First-principles data

Formula, Space group, Functional, Result
Ti3WC4, I4/mmm, r2SCAN meta-GGA, absorptive part of the interband relative permittivity at 3 eV 17; absorptive part of the interband relative permittivity at 5 eV 12
Pt2ZnGa, P4/mmm, r2SCAN meta-GGA, absorptive part of the interband relative permittivity at 0.5 eV 16; absorptive part of the interband relative permittivity at 0.75 eV 11; absorptive part of the interband relative permittivity at 1 eV 13; absorptive part of the interband relative permittivity at 1.25 eV 10; absorptive part of the interband relative permittivity at 1.5 eV 9.1; absorptive part of the interband relative permittivity at 2 eV 8.8
Ti6CP2, C2/m, r2SCAN meta-GGA, absorptive part of the interband relative permittivity at 0.5 eV 54; absorptive part of the interband relative permittivity at 0.75 eV 28; absorptive part of the interband relative permittivity at 1 eV 28; absorptive part of the interband relative permittivity at 1.25 eV 26; absorptive part of the interband relative permittivity at 1.5 eV 24; absorptive part of the interband relative permittivity at 2 eV 20
Mg8AgSn2, C2/m, r2SCAN meta-GGA, absorptive part of the interband relative permittivity at 0.5 eV 63; absorptive part of the interband relative permittivity at 0.75 eV 47; absorptive part of the interband relative permittivity at 1 eV 48; absorptive part of the interband relative permittivity at 1.25 eV 47; absorptive part of the interband relative permittivity at 1.5 eV 41; absorptive part of the interband relative permittivity at 2 eV 32
Sc3Ir4Al8, Fm-3m, r2SCAN meta-GGA, absorptive part of the interband relative permittivity at 3 eV 11; absorptive part of the interband relative permittivity at 5 eV 11
La2ScMg5, I4/mmm, r2SCAN meta-GGA, absorptive part of the interband relative permittivity at 3 eV 7.2; absorptive part of the interband relative permittivity at 5 eV 4.7
Sc2CoGaC, P4/mmm, r2SCAN meta-GGA, absorptive part of the interband relative permittivity at 0.5 eV 29; absorptive part of the interband relative permittivity at 0.75 eV 20; absorptive part of the interband relative permittivity at 1 eV 28; absorptive part of the interband relative permittivity at 1.25 eV 25; absorptive part of the interband relative permittivity at 1.5 eV 23; absorptive part of the interband relative permittivity at 2 eV 19
LaRhIn, C2/m, r2SCAN meta-GGA, absorptive part of the interband relative permittivity at 0.5 eV 55; absorptive part of the interband relative permittivity at 0.75 eV 34; absorptive part of the interband relative permittivity at 1 eV 26; absorptive part of the interband relative permittivity at 1.25 eV 23; absorptive part of the interband relative permittivity at 1.5 eV 22; absorptive part of the interband relative permittivity at 2 eV 21